r2SCAN meta-GGA gives an O atom (neighbours Zn at 1.90 Å (which has 4 O), Zn at 1.91 Å (3 O), In at 2.03 Å (6 O); 2.78 Å from the defect) at interstitial H (charge -1; as H on metal; nearest metals Zn at 1.7 Å, In at 1.9 Å, In at 3.4 Å, Zn at 3.5 Å and Ga at 3.5 Å) in amorphous InGaZnO4 of low density (4.75 g/cm³) (remark: not checked against measurements; a learned potential made the glass; usually not the lowest form at this charge; includes a lasting rearrangement of the glass; without the cell's charged background, about 0.2 eV higher per unit of positive charge; with the core hole its sign may differ) an initial-state O 1s binding-energy shift (relative to its element's mean in the defect-free film) of -1.19 eV and an initial-state O 1s binding-energy shift (relative to the same atom without the defect) of -0.43 eV. r²SCAN + defect scattering theory predicts that a V_Zr center in zirconium trialuminide (I4/mmm) (D0₂₃ structure) (remark: not checked against measurements) has a residual resistivity in the dilute limit (averaged over directions) of 44.9 μΩ cm per at.%, a residual resistivity in the dilute limit (along a) of 33.5 μΩ cm per at.% and a residual resistivity in the dilute limit (along c) of 67.6 μΩ cm per at.%. PBEsol on HSE06 geometries predicts that the model's 18 Al atoms bonded to five O in the amorphous Al2O3 in a stack of Al2O3 film on the In0.5Ga0.5As(110) substrate (remark: atoms' shifts narrowly missed their lab check; one small model of the interface; the alloy is an ordered stand-in; the frozen core made Al's shifts 12% off in test molecules) has a mean initial-state Al 2p binding-energy shift (relative to the mean line inside the amorphous Al2O3) of 0.03 eV, a lowest initial-state Al 2p binding-energy shift (relative to the mean line inside the amorphous Al2O3) of -0.31 eV and a highest initial-state Al 2p binding-energy shift (relative to the mean line inside the amorphous Al2O3) of 0.26 eV. DFT (PBEsol) gives the band of the antisymmetric Si-O stretch of O bonded to two Si (one mode per cell) at the reacting site after the step O-H* + SiMe2(NMe2)2 → O-SiMe2(NMe2)* + HNMe2 on α-cristobalite SiO2(101) with 4.9 single silanols per nm² (1.6 nm² cell) (remark: not checked against measurements; the product may have lower forms) an infrared intensity (per cell, field normal to the surface) of 240 km/mol. r2SCAN meta-GGA gives a Re_Al center in wurtzite aluminum nitride a Bader charge of the Re atom (defect charge -2) of 0.22 e. HISS gives O vacancy with added F near the amorphous HfO2/amorphous In2O3 interface (a-HfO2 side of interface 1, d = 5.4 Å) (remark: one site in one model; not checked against measurements) a binding energy (positive if bound) relative to a free F atom (charge +1 before and after) of 7.39 eV. r²SCAN+rVV10 predicts that the reaction Si-H + H2S → Si-SH + H2 of one molecule with one Si-H bond in hydrogenated amorphous silicon carbon nitride (SiCN:H) with 39 at.% H (model composition Si36N22C28H54) (at one 1.5 Å bond picked for a low product, with the attacked Si bonded to 1 H, 1 N and 2 C, and the leaving H to 1 Si, with the molecule beside it, before it reacts) (remark: the glass is a bond-switching model) has a Bader charge of the attacked Si of 2.83 e, a Bader charge of the leaving H of -0.68 e, a Bader charge of the molecule's S of 0.06 e and a Bader charge of the transferred H of -0.04 e. CCSD(T)//ωB97X-D3(BJ) predicts that the gas-phase ion-pair formation e⁻ + ZnCl(OiPr) → ZnCl⁻ + OiPr⁺ (rearranged) + e⁻ (remark: not checked against measurements) has a thermochemical threshold energy at 0 K of 7.39 eV. DFT (PBEsol) gives a NaCl-type SrO–BaO superlattice with (001) orientation (alternating layers 3 and 1 cation planes thick, mechanically free) (remark: not checked against measurements) an energy relative to 0.75 rock-salt SrO + 0.25 rock-salt BaO of 55.9 meV per formula unit. rev-vdW-DF2 predicts that Pt-substituted tetragonal MoSi2(110) (one Mo site, 2.3 Å below the Mo/Si-terminated surface) (remark: this method missed its lab check on pure metals) has a substitution energy (Pt taken from solid Pt, Mo returned to solid Mo) of 1.33 eV and a segregation energy (from the like site 4.6 Å deep, negative if this site is favored) of -0.48 eV. rev-vdW-DF2 predicts that gaseous Fe(tmeda)(hfac)2 (from the crystal with space group P21/c, 4 formula units per primitive cell) has a dipole moment of 7.99 D, a mean Fe-O bond length of 2.013 Å and a mean Fe-N bond length of 2.267 Å. PBEsol on HSE06 geometries gives an As_Hf center in monoclinic hafnium dioxide (charge -2, spin 1/2, about C1 symmetry, nucleus: As with 2 O at 1.85 to 1.86 Å, part of the defect and with the most spin) (remark: this charge is never the stable one) a quadrupole coupling eQVzz/h of ⁷⁵As of -228 MHz and a net spin on the atom (in its Voronoi cell) of 0.542 electrons.